Calculated properties

Within r2SCAN+rVV10 shifted to the HSE06 gap, Mo2Te3Se [P3m1] is found to have a refractive index at long wavelengths of 3.86, an electronic permittivity of 14.9, a refractive index at 589 nm of 5.11, a birefringence at long wavelengths of 0.804, a birefringence at 589 nm of 1.461 and an onset of direct absorption at 1 per μm of 1.51 eV. ReBr2Cl2 [C2/m] was studied in r2SCAN+rVV10 shifted to the HSE06 gap, where its refractive index at long wavelengths equals 2.44, its electronic permittivity equals 5.94, its refractive index at 589 nm equals 2.75, its birefringence at long wavelengths equals 0.316, its birefringence at 589 nm equals 0.494 and its onset of direct absorption at 1 per μm equals 2.38 eV. Within r2SCAN shifted to the HSE06 gap, Mg3AsN [P4/mbm] is found to have a refractive index at long wavelengths of 2.88, an electronic permittivity of 8.31, a refractive index at 589 nm of 3.25, a birefringence at long wavelengths of 0.008, a birefringence at 589 nm of 0.008 and an onset of direct absorption at 1 per μm of 2.30 eV. Within r2SCAN shifted to the HSE06 gap, ternary skutterudite Rh2Ge3S3 [R-3] is found to have a refractive index at long wavelengths of 3.57, an electronic permittivity of 12.8, a refractive index at 589 nm of 4.19, a birefringence at long wavelengths of 0.027, a birefringence at 589 nm of 0.079 and an onset of direct absorption at 1 per μm of 1.41 eV. ScPaCa2P4 [P2/m] was studied in r2SCAN shifted to the HSE06 gap, where its refractive index at long wavelengths equals 3.51, its electronic permittivity equals 12.3, its refractive index at 589 nm equals 3.80, its birefringence at long wavelengths equals 0.309, its birefringence at 589 nm equals 0.498 and its onset of direct absorption at 1 per μm equals 0.98 eV. N2H4·H2O [P3121] was studied in r2SCAN+rVV10 shifted to the HSE06 gap, where its refractive index at long wavelengths equals 1.48, its electronic permittivity equals 2.20, its refractive index at 589 nm equals 1.49, its birefringence at long wavelengths equals 0.019, its birefringence at 589 nm equals 0.019 and its Abbe number equals 72. Within r2SCAN shifted to the HSE06 gap, Zr2La2O5Se2 [I4/mmm] is found to have a refractive index at long wavelengths of 2.29, an electronic permittivity of 5.24, a refractive index at 589 nm of 2.39, a birefringence at long wavelengths of 0.020, a birefringence at 589 nm of 0.032 and a Abbe number of 17. In2PbCl4 [Pbam] was studied in r2SCAN shifted to the HSE06 gap + spin-orbit coupling, where its refractive index at long wavelengths equals 2.16, its electronic permittivity equals 4.65, its refractive index at 589 nm equals 2.30, its birefringence at long wavelengths equals 0.049, its birefringence at 589 nm equals 0.080 and its onset of direct absorption at 1 per μm equals 2.80 eV. Within r2SCAN+U shifted to the HSE06 gap, NiGa2TeO6 [C2/c] is found to have a refractive index at long wavelengths of 2.06, an electronic permittivity of 4.22, a refractive index at 589 nm of 2.11, a birefringence at long wavelengths of 0.100, a birefringence at 589 nm of 0.113 and a Abbe number of 25. NpMg3O6 [R-3] was studied in r2SCAN shifted to the HSE06 gap, where its refractive index at long wavelengths equals 1.92, its electronic permittivity equals 3.69, its refractive index at 589 nm equals 1.96, its birefringence at long wavelengths equals 0.007, its birefringence at 589 nm equals 0.008 and its Abbe number equals 33. Within r2SCAN+rVV10 shifted to the HSE06 gap, Al2Sr3As4 [C2/c] is found to have a refractive index at long wavelengths of 2.84, an electronic permittivity of 8.08, a refractive index at 589 nm of 3.27, a birefringence at long wavelengths of 0.129, a birefringence at 589 nm of 0.230 and an onset of direct absorption at 1 per μm of 2.31 eV. sodalite-type Al6Cd4O12S was studied in r2SCAN shifted to the HSE06 gap, where its refractive index at long wavelengths equals 1.72, its electronic permittivity equals 2.96, its refractive index at 589 nm equals 1.75, its Abbe number equals 33, its onset of direct absorption at 1 per μm equals 4.45 eV and its calculated onset above band gap equals 0.09 eV.